Pnma MoO3(100) on I-42d CaGeN2(110); r2SCAN+rVV10 with HSE06 band edges; E_v(film) - E_v(substrate) -2.39 eV; E_c(film) - E_c(substrate) -3.20 eV
Fm-3m SrO(100) on I4/mmm SrO2(001); r2SCAN+rVV10; work of separation 1.01 J/m^2; shortest interatomic distance across the interface 2.41 Å; interfacial dipole energy -1.00 eV
Fe3Al2Si3(001) [P-1] grown on KDyS2(0001) [R-3m]; r2SCAN+rVV10; work of separation 0.516 J/m^2; shortest interatomic distance across the interface 2.41 Å; interfacial dipole energy 3.51 eV
Cu(111) [Fm-3m] grown on PtSi(011) [Pnma]; r2SCAN+rVV10; work of separation 2.79 J/m^2; shortest interatomic distance across the interface 2.20 Å; work function difference (film minus the substrate) -0.0669 eV
Cu(100) [Fm-3m] on top of Cu3VS4(100) [P-43m]; r2SCAN+rVV10 with HSE06 band edges (remark: this method failed a lab check: a barrier's change between two metals on one substrate); electron injection barrier 0.539 eV; hole injection barrier 1.46 eV
P4/nmm LaSF(001) on P63mc CdS(10-10); r2SCAN+rVV10; work of separation 0.574 J/m^2; shortest interatomic distance across the interface 2.67 Å; interfacial dipole energy -0.456 eV
Fm-3m Mg2Ge(110) on R-3c LaAlO3(10-14); r2SCAN+rVV10; work of separation 1.51 J/m^2; shortest interatomic distance across the interface 1.95 Å; interfacial dipole energy 0.904 eV
Pm-3m RuAl(110) on P3221 SiO2(01-11); r2SCAN+rVV10; shortest interatomic distance across the interface 1.86 Å
Fm-3m Au(110) on R-3m RbTmS2(10-14); r2SCAN+rVV10 with HSE06 band edges (remark: this method failed a lab check: a barrier's change between two metals on one substrate; 4f levels left out); electron injection barrier 1.06 eV; hole injection barrier 2.12 eV
Fm-3m KI(100) on P2/c ZnWO4(110), fit 2; r2SCAN+rVV10 with HSE06 band edges; E_v(film) - E_v(substrate) 1.52 eV; E_c(film) - E_c(substrate) 1.89 eV
VN/InP(100); r2SCAN with HSE06 band edges (remark: this method failed a lab check: a barrier's change between two contacts on one III–V crystal; this method failed a lab check: a barrier's change between two nitrides or other such compounds on Si or Ge); electron injection barrier 0.157 eV; hole injection barrier 1.18 eV
Fm-3m TiN(100) on P-421m BaS3(001); r2SCAN+rVV10 (remark: this method failed a lab check: work of separation); work of separation 0.655 J/m^2
LaGaBi2 [P6/mmm]; r2SCAN+rVV10; calculated density 8.90 g/cm^3; formation energy ΔE_cp relative to the most competing phases -16 meV/atom; E_coh per atom 3.78 eV atom⁻¹; DOS at E_F 0.26 per eV per atom
MnPt(110) [P4/mmm] on top of Li3N(10-10) [P6/mmm]; r2SCAN+rVV10 with HSE06 band edges (remark: this method failed a lab check: a barrier's change between two metals on one substrate); electron injection barrier 0.388 eV; hole injection barrier 1.62 eV
LiSr2Ni16 [R3m], (10-11) surface; DFT-r2SCAN; surface energy 1.51 J/m^2
SrTiO3(110) [Pm-3m] grown on CuGaS2(101) [I-42d]; r2SCAN+rVV10; work of separation 0.562 J/m^2; shortest interatomic distance across the interface 1.86 Å; interfacial dipole energy -0.793 eV
Mg(0001) [P6_3/mmc] grown on B6O(0001) [R-3m]; r2SCAN+rVV10 (remark: this method failed a lab check: work of separation); work of separation 2.48 J/m^2
Cu(100) [Fm-3m] grown on ZnGeAs2(100) [I-42d]; r2SCAN+rVV10 (remark: this method failed a lab check: work of separation); work of separation 1.84 J/m^2
K(110) [Im-3m] on top of PbTiO3(100) [P4mm]; r2SCAN+rVV10 with HSE06 band edges (remark: this method failed a lab check: a barrier's change between two metals on one substrate); electron injection barrier 0.220 eV; hole injection barrier 2.64 eV
P-3m1 TiSe2(0001) on P63/mmc PdTe(0001), fit 2; r2SCAN+rVV10; shortest interatomic distance across the interface 3.32 Å
Pt(110) [Fm-3m] grown on Sr2PdO3(001) [Immm]; r2SCAN+rVV10; shortest interatomic distance across the interface 2.14 Å; interfacial dipole energy 3.04 eV
NaCl(100) [Fm-3m] grown on DyNiSb(100) [F-43m]; r2SCAN+rVV10; work of separation 0.454 J/m^2; shortest interatomic distance across the interface 2.36 Å; interfacial dipole energy -1.38 eV
SrTa2Sb2O9 [Fmm2]; DFT-PBEsol; calculated density 7.19 g/cm^3; formation energy ΔE_cp relative to the most competing phases 28 meV/atom
Ga2Se3(010) [Cc]/La2Hf2O7(110) [Fd-3m] junction; r2SCAN+rVV10 with HSE06 band edges; E_v(film) - E_v(substrate) 2.09 eV; E_c(film) - E_c(substrate) -1.76 eV